First-principles data

amorphous SnO2, reaction Sn-O + H2O → Sn-OH + H-O of one molecule with one Sn-O bond, at one 2.05 Å bond picked as typical, with the attacked Sn bonded to 6 O, and the leaving O to 3 Sn at angles of 102° and 130° to the bond
functional: transition-state theory on r2SCAN+rVV10
remark: not checked against measurements; a learned potential made the glass; other bonds change too; the search is unsure in glasses with a metal; the attacked bond doesn't fully break; includes a lasting rearrangement of the glass; no tunnelling or back reaction
common logarithm of the rate per bond in s⁻¹ at sorption equilibrium with 1 bar of gas at 400 °C: -6.5
common logarithm of the rate per bond in s⁻¹ at sorption equilibrium with 1 bar of gas at 900 °C: -1.7

vitreous La₂Si₂O₇, reaction La-O + H2 → La-H + H-O of one molecule with one La-O bond, at one representative 2.43 Å La–O bond, attacked La coordinated by 8 O, leaving O by 1 Si and 2 La at 108° and 157° to that bond
functional: transition-state theory on r2SCAN+rVV10
remark: not checked against measurements; a learned potential made the glass; other bonds change too; the search is unsure in glasses with a metal; rough, as the saddle's unstable mode wasn't resolved; the attacked bond doesn't fully break; no tunnelling or back reaction
common logarithm of the rate per bond in s⁻¹ at sorption equilibrium with 1 bar of gas at 400 °C: -7.6
common logarithm of the rate per bond in s⁻¹ at sorption equilibrium with 1 bar of gas at 900 °C: -1.8

vitreous HfSiO₄, reaction Si-O + CH3OH → Si-OCH3 + H-O of one molecule with one Si-O bond, for one 1.62 Å Si–O bond chosen for a low-energy transition state, attacked Si bonded to 4 O, leaving O bonded to 1 Si and 2 Hf at 93° and 171° to that bond
functional: transition-state theory on r2SCAN+rVV10
remark: not checked against measurements; a learned potential made the glass; other bonds change too; the search is unsure in glasses with a metal; the highest of 2 saddles; the attacked bond doesn't fully break; a higher saddle may lie on the way; no tunnelling or back reaction
common logarithm of the rate per bond in s⁻¹ at sorption equilibrium with 1 bar of gas at 400 °C: -1.3
common logarithm of the rate per bond in s⁻¹ at sorption equilibrium with 1 bar of gas at 900 °C: 0.8

hydrogenated amorphous Si network (H₁₂Si₁₀₈) in which 10% of the atoms are H, reaction Si-Si + H2S → Si-SH + H-Si of one molecule with one Si-Si bond, representative site, bond length 2.41 Å, first shell of attacked Si: 4 Si, first shell of leaving Si: 4 Si at 90°, 107°, 118° to the bond
functional: transition-state theory on r2SCAN+rVV10
remark: not checked against measurements; a learned potential made the glass; some cells of the glass have a lower form; may be several orders of magnitude too high; no tunnelling or back reaction
common logarithm of the rate per bond in s⁻¹ at sorption equilibrium with 1 bar of gas at 25 °C: -21.1

amorphous SiO₂ containing one OH for every six silicon atoms (simulated as Si₃₆O₇₅H₆), reaction Si-OH + CH3OH → Si-OCH3 + H2O of one molecule with one Si-OH bond, single site chosen for low TS energy, bond length: 1.61 Å, attacked Si coordination: 4 O, leaving O coordination: 1 H + 1 Si, bond angle at that O: 121°
functional: transition-state theory on r2SCAN+rVV10
remark: not checked against measurements; the glass is a bond-switching model; the highest of 2 saddles; includes a lasting rearrangement of the glass; no tunnelling or back reaction
common logarithm of the rate per bond in s⁻¹ at sorption equilibrium with 1 bar of gas at 400 °C: -0.4
common logarithm of the rate per bond in s⁻¹ at sorption equilibrium with 1 bar of gas at 900 °C: 1.7